{"compound": "C2Br6Zn", "space_group": "P21/c", "system": "at 2 GPa", "method": "DSH", "calculated band gap [eV]": 4.49}
{"compound": "cubic Ru3GaC", "space_group": "Pm-3m, cubic", "system": "in the unit cell of Co3GaC", "method": "WC", "calculated band gap [eV]": 0.00}
{"compound": "trigonal Sr3Fe2SnO9", "space_group": "P-3m1, trigonal", "method": "DFT-PBEsol", "calculated band gap [eV]": 0.00}
{"compound": "orthorhombic In3Ga3PSb5", "space_group": "Pmm2, orthorhombic", "system": "-1.2% (001) biaxial strain", "method": "hybrid DFT (HSE06)", "calculated band gap [eV]": 0.00}
{"compound": "tetragonal In2WO6", "space_group": "I-42m, tetragonal", "method": "DFT (LDA)", "calculated band gap [eV]": 2.29}
{"compound": "rhombohedral strontium hexafluorogermanate", "space_group": "R-3m, rhombohedral", "method": "SOGGA", "calculated band gap [eV]": 5.59}
{"compound": "cubic La2AsBi", "space_group": "Fd-3m, cubic", "method": "SG4", "calculated band gap [eV]": 0.00}
{"compound": "PdSe2", "space_group": "C2/c", "method": "r2SCAN+D3(BJ)", "remark": "doubtful: the gap is so narrow that the bands may be crossed or inverted", "calculated band gap [eV]": 0.02, "measured": "PdSe2 (Pbca): band gap 0.4 eV (thermal gap)"}